{"compound": "Sr2CuTeO6", "space_group": "I4/m", "method": "Boltzmann equation in r²SCAN+U", "remark": "without scattering by spins", "κL,max/κL,min (r2SCAN+U, 300 K)": 1.27, "smallest eigenvalue of the κ_lat tensor (r2SCAN+U, T = 300 K) [W/(m K)]": 2.44, "Tr(κph)/3 at 300 K from the phonon Boltzmann equation at the r2SCAN+U level [W/(m K)]": 2.88}
{"compound": "V3Ca2O8", "space_group": "C2/m, #12", "method": "Boltzmann equation in r²SCAN+U", "remark": "without scattering by spins", "κL,max/κL,min (r2SCAN+U, 300 K)": 1.16, "smallest eigenvalue of the κ_lat tensor (r2SCAN+U, T = 300 K) [W/(m K)]": 5.49, "Tr(κph)/3 at 300 K from the phonon Boltzmann equation at the r2SCAN+U level [W/(m K)]": 5.79}